Simulation summary

## BiCa₂ (space group I4/mmm, No. 139)
r²SCAN+rVV10 results
mean phonon frequency: 121 cm-1
Debye temperature of the mean phonon frequency: 232 K
widest phonon gap: 0 cm-1
zero point energy: 22.4 meV/atom
isochoric specific heat at 298 K: 0.250 J/(g K)

## V₂CoS₆ (space group C2/m, No. 12)
r²SCAN+rVV10 results
mean phonon frequency (Co): 206 cm-1
mean phonon frequency (V): 271 cm-1
mean phonon frequency (S): 271 cm-1

## Nb2CP (space group P63/mmc)
r²SCAN results
mean phonon frequency (Nb): 200 cm-1
mean phonon frequency (C): 556 cm-1
mean phonon frequency (P): 326 cm-1

## RhBaSbO₆ (space group P312, No. 149)
r²SCAN results
mean phonon frequency (Ba): 87 cm-1
mean phonon frequency (Rh): 267 cm-1
mean phonon frequency (Sb): 215 cm-1
mean phonon frequency (O): 432 cm-1